{"compound": "LaInGe", "space_group": "Cmcm", "method": "DFT (r2SCAN)", "La-site V_zz [×10²¹ V/m²]": 5.80, "quadrupole asymmetry parameter for lanthanum": 0.77, "unsigned quadrupole coupling constant (QCC) of La [MHz]": 28.9, "highest NQR transition frequency for La [MHz]": 5.80, "In-site V_zz [×10²¹ V/m²]": 13.9, "quadrupole asymmetry parameter for indium": 0.30}
{"compound": "YAs3S6", "space_group": "P21/m, #11", "method": "hybrid DFT (HSE06)", "computed direct band gap [eV]": 1.34, "computed band gap with SOC [eV]": 1.34}
{"compound": "TaMnP", "space_group": "Pnma, #62", "method": "DFT (r2SCAN)", "largest sphere-integrated spin magnetisation [μB]": 2.31, "average spin splitting in the highest 1 eV of occupied states [eV]": 0.102, "splitting between spin-up and spin-down bands averaged over the bottom 1 eV of empty states [eV]": 0.075, "largest transport spin polarization [%]": 11}
{"compound": "YPtAu2", "space_group": "I4/mmm", "method": "DFT (r2SCAN)", "volume per atom [Å^3/atom]": 19}
{"compound": "Ba2VSe3F2", "space_group": "Pnma", "method": "DFT (r2SCAN)", "rigidity modulus [GPa]": 20.0, "E-modulus [GPa]": 51.7, "Poisson's ratio ν": 0.29, "mass density [g/cc]": 5.02, "K [GPa]": 40.5, "universal anisotropy index A^U": 0.33}
{"compound": "Y4ScS5", "space_group": "I4/mmm, #139", "method": "DFT (r2SCAN)", "ρλ figure of merit along the worst transport axis [×10⁻¹⁶ Ω m²]": 12.2}
{"compound": "BaPd5Au7", "space_group": "Imm2, #44", "method": "DFT (r2SCAN)", "N(E_F) including spin-orbit coupling [per eV per atom]": 0.42}
{"compound": "SmRhIn", "space_group": "P-62m", "method": "DFT (r2SCAN)", "elastic stiffness C11 [GPa]": 141, "elastic stiffness C12 [GPa]": 84.9, "elastic stiffness C13 [GPa]": 86.0, "elastic stiffness C33 [GPa]": 130, "elastic stiffness C44 [GPa]": 45.7}